Computed values

r2SCAN+rVV10 and r2SCAN predicts that ordered Mg₀.₅Cd₀.₅Te₀.₂₅Se₀.₇₅ (No. 5) has a maximum thickness-shear electromechanical coupling coefficient k² of 2.7 %, a largest effective transverse piezoelectric coefficient of a clamped film of 0.24 C/m² and a highest piezoelectric harvester figure of merit of 0.8 GPa.
r2SCAN and HSE06 gives alpha-Eu₂GeS₄ a maximum thickness-shear electromechanical coupling coefficient k² of 3.7 %, a largest effective transverse piezoelectric coefficient of a clamped film of 0.29 C/m² and a highest piezoelectric harvester figure of merit of 0.72 GPa.
r²SCAN predicts that HfSnO4 (I41md) has a maximum thickness-shear electromechanical coupling coefficient k² of 0.0 %, a largest effective transverse piezoelectric coefficient of a clamped film of 0.06 C/m² and a highest piezoelectric harvester figure of merit of 0.03 GPa.
r²SCAN predicts that disodium metasilicate (Na₂SiO₃) (No. 36) has a maximum thickness-shear electromechanical coupling coefficient k² of 4.3 %, a largest effective transverse piezoelectric coefficient of a clamped film of 0.36 C/m² and a highest piezoelectric harvester figure of merit of 2.2 GPa.
r²SCAN predicts that Ba₃Lu₄O₉ (No. 155) has a maximum thickness-shear electromechanical coupling coefficient k² of 0.1 %, a largest effective transverse piezoelectric coefficient of a clamped film of 0.26 C/m² and a highest piezoelectric harvester figure of merit of 0.4 GPa.
r2SCAN+U and HSE06 predicts that CaLaFeCrO₆ (No. 7) has a maximum thickness-shear electromechanical coupling coefficient k² of 0.6 %, a largest effective transverse piezoelectric coefficient of a clamped film of 0.72 C/m² and a highest piezoelectric harvester figure of merit of 1.7 GPa.
r2SCAN+U and HSE06 gives CaLaFeMoO6 (Pc) a maximum thickness-shear electromechanical coupling coefficient k² of 0.4 %, a largest effective transverse piezoelectric coefficient of a clamped film of 0.51 C/m² and a highest piezoelectric harvester figure of merit of 1.0 GPa.
r²SCAN predicts that Zr₂Pt₂InSb (No. 122) has a maximum thickness-shear electromechanical coupling coefficient k² of 0.0 %, a largest effective transverse piezoelectric coefficient of a clamped film of 0.05 C/m² and a highest piezoelectric harvester figure of merit of 0.01 GPa.
r²SCAN predicts that Ca₃ZnO₄ (No. 31) has a maximum thickness-shear electromechanical coupling coefficient k² of 9.7 %, a largest effective transverse piezoelectric coefficient of a clamped film of 0.81 C/m² and a highest piezoelectric harvester figure of merit of 5.9 GPa.
r2SCAN+U and HSE06 gives Ni₂ZrSnO₆ (No. 146) a maximum thickness-shear electromechanical coupling coefficient k² of 3.1 %, a largest effective transverse piezoelectric coefficient of a clamped film of 0.85 C/m² and a highest piezoelectric harvester figure of merit of 5.9 GPa.
r²SCAN predicts that Bi₁₂SnO₂₀ (No. 197) has a maximum thickness-shear electromechanical coupling coefficient k² of 9.3 %, a largest effective transverse piezoelectric coefficient of a clamped film of 1.30 C/m² and a highest piezoelectric harvester figure of merit of 4.6 GPa.
r²SCAN gives LaMg₂H₇ (No. 92) a maximum thickness-shear electromechanical coupling coefficient k² of 0.0 %, a largest effective transverse piezoelectric coefficient of a clamped film of 0.06 C/m² and a highest piezoelectric harvester figure of merit of 0.03 GPa.
r2SCAN+U and HSE06 gives CaV₄O₁₀ (No. 25) a maximum thickness-shear electromechanical coupling coefficient k² of 1.0 %, a largest effective transverse piezoelectric coefficient of a clamped film of 0.20 C/m² and a highest piezoelectric harvester figure of merit of 0.43 GPa.
r2SCAN+rVV10 and r2SCAN predicts that Ba₂OS (No. 31) has a maximum thickness-shear electromechanical coupling coefficient k² of 7.8 %, a largest effective transverse piezoelectric coefficient of a clamped film of 0.76 C/m² and a highest piezoelectric harvester figure of merit of 4.6 GPa.
r²SCAN predicts that Sm₃WO₆(BO₃) (No. 173) has a maximum thickness-shear electromechanical coupling coefficient k² of 3.8 %, a largest effective transverse piezoelectric coefficient of a clamped film of 0.51 C/m² and a highest piezoelectric harvester figure of merit of 2.0 GPa.
r²SCAN predicts that AgCd₂GaS₄ (No. 121) has a maximum thickness-shear electromechanical coupling coefficient k² of 5.0 %, a largest effective transverse piezoelectric coefficient of a clamped film of 0.36 C/m² and a highest piezoelectric harvester figure of merit of 1.6 GPa.
r2SCAN+rVV10 and r2SCAN predicts that ordered Mg₀.₂₅Hg₀.₅Cd₀.₂₅S (No. 121) has a maximum thickness-shear electromechanical coupling coefficient k² of 11.1 %, a largest effective transverse piezoelectric coefficient of a clamped film of 0.67 C/m² and a highest piezoelectric harvester figure of merit of 3.7 GPa.
r²SCAN gives dimagnesium silicate (Mg₂SiO₄) (No. 122) a maximum thickness-shear electromechanical coupling coefficient k² of 16.1 %, a largest effective transverse piezoelectric coefficient of a clamped film of 1.24 C/m² and a highest piezoelectric harvester figure of merit of 19.0 GPa.
r²SCAN predicts that BaAlGeH (No. 156) has a maximum thickness-shear electromechanical coupling coefficient k² of 0.5 %, a largest effective transverse piezoelectric coefficient of a clamped film of 0.35 C/m² and a highest piezoelectric harvester figure of merit of 0.76 GPa.
r2SCAN+rVV10 and r2SCAN predicts that γ-diindium triselenide has a maximum thickness-shear electromechanical coupling coefficient k² of 0.4 %, a largest effective transverse piezoelectric coefficient of a clamped film of 0.13 C/m² and a highest piezoelectric harvester figure of merit of 0.1 GPa.
r²SCAN gives PdSnS (No. 29) a maximum thickness-shear electromechanical coupling coefficient k² of 0.6 %, a largest effective transverse piezoelectric coefficient of a clamped film of 0.56 C/m² and a highest piezoelectric harvester figure of merit of 0.96 GPa.
r2SCAN+rVV10 and r2SCAN predicts that CuAlGeTe₄ (No. 82) has a maximum thickness-shear electromechanical coupling coefficient k² of 0.6 %, a largest effective transverse piezoelectric coefficient of a clamped film of 0.18 C/m² and a highest piezoelectric harvester figure of merit of 0.25 GPa.
r2SCAN+rVV10 and r2SCAN predicts that ZnAl₂TeSe₃ (No. 1) has a maximum thickness-shear electromechanical coupling coefficient k² of 0.5 %, a largest effective transverse piezoelectric coefficient of a clamped film of 0.11 C/m² and a highest piezoelectric harvester figure of merit of 0.16 GPa.
r²SCAN gives defect chalcopyrite cadmium gallium sulfide a maximum thickness-shear electromechanical coupling coefficient k² of 2.2 %, a largest effective transverse piezoelectric coefficient of a clamped film of 0.25 C/m² and a highest piezoelectric harvester figure of merit of 0.79 GPa.
r2SCAN+U and HSE06 gives NiCr₃(PO₄)₄ (No. 6) a maximum thickness-shear electromechanical coupling coefficient k² of 1.0 %, a largest effective transverse piezoelectric coefficient of a clamped film of 0.23 C/m² and a highest piezoelectric harvester figure of merit of 0.7 GPa.
r²SCAN predicts that 57R-SiC (R3m) has a maximum thickness-shear electromechanical coupling coefficient k² of 0.0 %, a largest effective transverse piezoelectric coefficient of a clamped film of 0.02 C/m² and a highest piezoelectric harvester figure of merit of 0 GPa.
r²SCAN gives ordered Mg₀.₅Hg₀.₅SiP₂ (No. 82) a maximum thickness-shear electromechanical coupling coefficient k² of 0.7 %, a largest effective transverse piezoelectric coefficient of a clamped film of 0.23 C/m² and a highest piezoelectric harvester figure of merit of 0.5 GPa.
r2SCAN+rVV10 and r2SCAN predicts that ordered Sn₀.₅Si₀.₅Se₂ (No. 112) has a maximum thickness-shear electromechanical coupling coefficient k² of 0.6 %, a largest effective transverse piezoelectric coefficient of a clamped film of 0.11 C/m² and a highest piezoelectric harvester figure of merit of 0.13 GPa.
r2SCAN+U and HSE06 predicts that TiV₂O₆ (No. 8) has a maximum thickness-shear electromechanical coupling coefficient k² of 6.3 %, a largest effective transverse piezoelectric coefficient of a clamped film of 2.02 C/m² and a highest piezoelectric harvester figure of merit of 18.3 GPa.
r2SCAN+rVV10 and r2SCAN gives RhSF (No. 156) a maximum thickness-shear electromechanical coupling coefficient k² of 0.5 %, a largest effective transverse piezoelectric coefficient of a clamped film of 0.45 C/m² and a highest piezoelectric harvester figure of merit of 3.8 GPa.
r²SCAN gives AgSc₅S₈ (No. 216) a maximum thickness-shear electromechanical coupling coefficient k² of 0.2 %, a largest effective transverse piezoelectric coefficient of a clamped film of 0.09 C/m² and a highest piezoelectric harvester figure of merit of 0.07 GPa.
r2SCAN+U predicts that NiP2O7 (P21) has a maximum thickness-shear electromechanical coupling coefficient k² of 2.9 %, a largest effective transverse piezoelectric coefficient of a clamped film of 0.56 C/m² and a highest piezoelectric harvester figure of merit of 3.3 GPa.